DFT results

MgBeZn2Te4 (R3m, no. 160), -2.4% equibiaxial strain in (10-10); hybrid DFT (HSE06); softest optical mode frequency at q = 0 (negative if unstable) 31.64 cm⁻¹
BAlAs2 (Pmm2, no. 25), +3% equibiaxial strain in (001); PET-OMat-S+D3(BJ) (machine-learned potential) (remark: without LO-TO splitting); maximum zone-center phonon frequency (no LO-TO splitting) 616 cm⁻¹
AuAlSe2 (P4_2/m, no. 84); DFT (PBEsol); C13 7.58 GPa; C33 57.49 GPa; C44 4.69 GPa; ν (Hill average) 0.289; speed of sound (longitudinal, polycrystalline) 2.012 km s⁻¹; speed of sound (shear waves, polycrystal) 1.095 km s⁻¹
Zr4Te3Se (C2, no. 5); LAK (remark: doubtful: it includes the strain energy of another functional's geometry); formation energy from the elements -0.94 eV per atom
Co5PtNi2 (I4/mmm, no. 139); DFT (PBEsol); N(E) within ~0.4 eV of EF 1.101 states/eV per atom; spin polarization around the Fermi energy -60.98 %; Hill shear modulus 124.8 GPa; isotropic Young's modulus in the Voigt–Reuss–Hill (VRH) scheme 318.9 GPa; maximum phonon frequency at Γ (simulation cell) 299.9 cm⁻¹; highest spin moment of any atom 1.815 μ_B
Zn4SSeTe2 (P3m1, no. 156); Stillinger-Weber (force field) (remark: without LO-TO splitting); maximum zone-center phonon frequency (no LO-TO splitting) 414 cm⁻¹
Hg2Zn2S3Te (P3m1); PET-OMAD-S (machine-learned potential) (remark: without LO-TO splitting); maximum zone-center phonon frequency (no LO-TO splitting) 317 cm⁻¹
Ag3In2Ge (P6/mmm, no. 191); hybrid DFT (HSE06); calculated bandgap energy 0.00 eV